{"compound": "(101̄0)-oriented PdYMg surface", "space_group": "P6̄2m, #189", "system": "19.2 Å film", "method": "DFT (r2SCAN)", "work function [eV]": 3.08}
{"compound": "(010)-oriented VCsO₃ surface", "space_group": "Pbcm, #57", "system": "6.1 Å film", "method": "DFT (r2SCAN)", "electron affinity [eV]": 2.75}